Calculated properties

1. Mn2MoGa [P4/mmm]: DFT-r2SCAN magnetization 1.11 T, spin polarization ratio at the Fermi level 42 %
2. ZnNiO(AsO4) [Pnma]: r2SCAN+U magnetization 0.12 T
3. Fe2Ti3W(PO4)6 [P1]: r2SCAN+U magnetization 0.10 T
4. Li2Pu2Br7 [P-1]: r2SCAN+rVV10 magnetization 0.26 T